Within DFT (PBEsol), a (010)-oriented AlGaNP surface in #8 (8.7 Å thick film) is found to have a nearest-neighbor distance averaged over all atoms of 1.999 Å, a height difference between the highest and lowest nuclei in the film of 7.947 Å and a shortest interatomic distance of 1.817 Å.